## Mn-substituted Si (Fd-3m, dopant site fraction 3.12%, dopant density 1.5×10²¹ cm⁻³), periodic dopants in the neutral charge state, lattice vectors of the r2SCAN-relaxed undoped host, spin-orbit effects omitted
TASK on r2SCAN geometries results
remark: not checked against measurements; its carriers are neither clearly free nor bound; the valence band edge is ill-defined
mean energy of the minority-spin Mn d level in the valence band (above the valence band edge): -0.79 eV
bottom of the minority-spin Mn d level in the valence band (above the valence band edge): -1.23 eV
top of the minority-spin Mn d level in the valence band (above the valence band edge): -0.320 eV
filling of the minority-spin Mn d level in the valence band: 100 %
share on Mn of the minority-spin Mn d level in the valence band: 28 %

## wurtzite ZnO with Ge on 2.08% of the cation sites and compensating vacancies on 2.08% of the cation sites, stress-free, one quasi-random Zn46GeO48 cell
r2SCAN results
remark: the same calculation in r2SCAN+rVV10 missed its lab check
optical permittivity perpendicular to c: 4.29
optical permittivity along c: 4.36

## a-GaZnO (Ga:Zn = 1:2), hydroxyl's H at interstitial H (charge -1; with two electrons trapped on metals)
HSE06 on r2SCAN geometries results
remark: such values missed their lab check, which had only other elements; a learned potential made the glass; some sites may ionize in a larger cell; some sites aren't minima in HSE06; most sites include a lasting rearrangement of the glass; most sites are probably less stable than at charge +1
size of the quadrupole coupling C_Q of ²H (mean over 32 sites): 0.240 MHz
size of the quadrupole coupling C_Q of ²H (lowest of 32 sites): 0.118 MHz
size of the quadrupole coupling C_Q of ²H (highest of 32 sites): 0.306 MHz
scatter (1σ) of the size of the quadrupole coupling C_Q of ²H (over 32 sites): 0.058 MHz
size of the quadrupole coupling C_Q of ²H (mean over the 3 sites where its O is bonded to 2 Ga): 0.217 MHz
size of the quadrupole coupling C_Q of ²H (mean over the 5 sites where its O is bonded to 1 Ga and 1 Zn): 0.257 MHz

## Si-doped BP (F-43m, 6.7×10²⁰ cm⁻³, 1.56% of P sites substituted), periodic dopants in the neutral charge state, lattice vectors of the r2SCAN-relaxed undoped host, spin-orbit effects omitted
TASK on r2SCAN geometries results
remark: not checked against measurements
Fermi level below the valence band edge (undoped host with as many holes in rigid bands): 0.260 eV
density of states at the Fermi level (undoped host with as many holes in rigid bands): 4e+21 per eV per cm³